Calculated properties

tetragonal yttrium zinc germanide (YZn$_{2}$Ge) (P4/mmm, No. 123), biaxially strained by +0.8% in the (001) plane
functional: SCAN+rVV10
V/N: 18 A^3/atom

tetragonal manganese cobalt silicide (Mn$_{3}$Co$_{4}$Si) (I4/mmm, No. 139)
functional: PET-OMat-S (machine-learned potential)
V/N: 11 A^3/atom